First-principles data

compound  space group  system  theory  remark  result
orthorhombic La2Au  Pnma  r2SCAN structure, axes b < a < c  PBEsol + Boltzmann transport with a constant mean free path  not checked against measurements  relative resistivity change in a transverse magnetic field (orbital effect, averaged over three axes, B times mean free path of 100 T nm) 3.0 %; relative resistivity change in a transverse magnetic field (orbital effect, averaged over three axes, B times mean free path of 1000 T nm) 62 %; longitudinal orbital MR (three-axis average, field × mean free path = 100 T nm) 1.4 %; longitudinal orbital MR (three-axis average, field × mean free path = 1000 T nm) 20 %
gaseous GaCl(OMe)  -  name: chloro(methoxo)gallium  CCSD(T)//ωB97X-D3(BJ)  not checked against measurements  vertical ionization energy 8.76 eV; adiabatic ionization energy (AIE) 7.74 eV; vertical electron affinity EA_v 2.07 eV; electron affinity (adiabatic) 2.71 eV; first VDE of the corresponding monoanion 3.37 eV